When monoclinic Na2MgHf2S6 (C2/m) is calculated with r2SCAN meta-GGA, the electrons per atom (filled shells, Hf 5d) is 2.6, the electrons per atom (filled shells, S 3p) is 4.9 and the band centre from the valence band top (filled shells, S 3p) is -2.08 eV.

We ran r2SCAN+rVV10 shifted to the HSE06 gap on orthorhombic FrNdZnSe3 (Cmcm) and found that its refractive index at 589 nm (along a) is 2.50, its refractive index at 589 nm (along b) is 2.36 and its refractive index at 589 nm (along c) is 2.51.

We ran r2SCAN meta-GGA on monoclinic YCoSi2 (P21/m) and found that its mean Bader basin volume (Y) is 14.9 Å³, its mean Bader basin volume (Co) is 14.5 Å³ and its mean Bader basin volume (Si) is 17.6 Å³.

When monoclinic AlTa6C3S6 (C2/m) is calculated with r2SCAN meta-GGA, the resistivity times mean free path along worst axis is 68.5 ×10⁻¹⁶ Ω m².

We ran r2SCAN meta-GGA on orthorhombic YRh3Ge2 (Imma) and found that its permittivity at 633 nm (ε1) is -3.7 and its permittivity at 633 nm (ε2) is 21.

We ran r2SCAN meta-GGA on tetragonal Ni5GeP (P4/mmm) and found that its reflectance (450 nm) is 53 %, its reflectance (550 nm) is 58 %, its reflectance (633 nm) is 60 % and its reflectance (650 nm) is 61 %.

When CuAg7Zn4 (P-1) is calculated with r2SCAN meta-GGA, the states at the Fermi level is 0.25 per eV per atom.

We ran r2SCAN meta-GGA on rhombohedral LaPd4CuZn2 (R-3m) and found that its unscreened plasma energy of free electrons is 4.44 eV, its plasmonic quality −ε1/ε2 at 633 nm is 0.55, its sunlight absorbed by an opaque piece is 34 %, its daylight through a 10 nm film is 31 %, its width of hyperbolic range is 0.00 eV and its mean interband ε2 from 800 to 2500 nm is 47.

We ran r2SCAN meta-GGA on tetragonal Hf5Fe4Ru (P4/mmm) and found that its states at the Fermi level per eV per atom of its element (Hf 5d) is 0.17, its states at the Fermi level per eV per atom of its element (Fe 3d) is 0.27 and its states at the Fermi level per eV per atom of its element (Ru 4d) is 0.077.

When zinc-blende gallium antimonide is calculated with r2SCAN+rVV10, the mean Bader basin volume (Ga) is 20.6 Å³ and the mean Bader basin volume (Sb) is 36.2 Å³.

We ran r2SCAN shifted to the HSE06 gap on Rb3K(TeO3)2 (P-3m1) and found that its onset of direct absorption at 1 per μm is 4.89 eV, its calculated onset above band gap is 0.17 eV, its onset of direct absorption at 10 per μm is 4.95 eV, its direct absorption at 589 nm is 0.00 per μm and its efficiency of an ideal solar cell 0.5 μm thick by direct absorption is 0.0 %.

When trigonal HfP2O6Cl2 (P-3m1) is calculated with r2SCAN+rVV10 shifted to the HSE06 gap, the onset of direct absorption at 1 per μm is 6.44 eV, the calculated onset above band gap is 0.20 eV, the onset of direct absorption at 10 per μm is 7.20 eV, the direct absorption at 589 nm is 0.00 per μm and the efficiency of an ideal solar cell 0.5 μm thick by direct absorption is 0.0 %.

We ran r2SCAN meta-GGA on hexagonal La5Si3O (P63/mcm) and found that its mean Bader basin volume (La) is 23.5 Å³, its mean Bader basin volume (Si) is 33.8 Å³ and its mean Bader basin volume (O) is 14.2 Å³.

When tetragonal BaAg2In2 (I4/mmm) is calculated with r2SCAN meta-GGA, the interband ε2 (0.5 eV) is 34, the interband ε2 (0.75 eV) is 26, the interband ε2 (1 eV) is 35, the interband ε2 (1.25 eV) is 38, the interband ε2 (1.5 eV) is 25 and the interband ε2 (2 eV) is 9.6.

We ran HSE06 hybrid DFT on monoclinic Ti2O2F3 (Cc) and found that its calculated band gap is 1.52 eV.

When orthorhombic Y2GaSi3 (Imm2) is calculated with r2SCAN meta-GGA, the nearest neighbours (Si–Si) is 2.30 Å, the nearest neighbours (Ga–Si) is 2.34 Å and the nearest neighbours (Y–Si) is 2.98 Å.

When tetragonal Y4TiRh5 (P4/mmm) is calculated with r2SCAN meta-GGA, the reflectance (450 nm) is 39 %, the reflectance (550 nm) is 41 %, the reflectance (633 nm) is 48 % and the reflectance (650 nm) is 51 %.

When rhombohedral Sr2ScTeO6 (R-3) is calculated with r2SCAN meta-GGA, the quadrupole coupling size (Sc) is 4.52 MHz, the highest NQR line (Sc) is 0.968 MHz, the field gradient Vzz (Te) is 0.09 ×10²¹ V/m², the field gradient's asymmetry (Te) is 0.00, the field gradient Vzz (O) is 7.91 ×10²¹ V/m² and the field gradient's asymmetry (O) is 0.16.

We ran r2SCAN meta-GGA on orthorhombic Pd2AuIn2 (Cmc21) and found that its bulk modulus is 120 GPa.

When C12H8O2N4 (C2/m) is calculated with r2SCAN+rVV10, the gap slope with pressure is -91.8 meV/GPa, the calculated gap slope with log volume is 1.36 eV, the calculated least direct gap slope with log volume is 1.20 eV and the hydrostatic bulk modulus is 14.8 GPa.

We ran r2SCAN meta-GGA on Ru(Se2O5)(SeO4) (Cc) and found that its mean Bader basin volume (Ru) is 10.8 Å³, its mean Bader basin volume (Se) is 13.8 Å³ and its mean Bader basin volume (O) is 15.4 Å³.

We ran r2SCAN + spin-orbit coupling on orthorhombic C7H4BrF2NO (P212121) and found that its valence spin splitting is 8 meV and its conduction spin splitting is 0.00 meV.

When Ni2Sb3Te (Pm) is calculated with r2SCAN meta-GGA, the mean Bader charge (Ni) is -0.19 e, the mean Bader charge (Sb) is 0.18 e and the mean Bader charge (Te) is -0.16 e.

When tetragonal AmCm(PO4)2 (I-4m2) is calculated with r2SCAN meta-GGA, the electron mass (along c) is 39 m_e.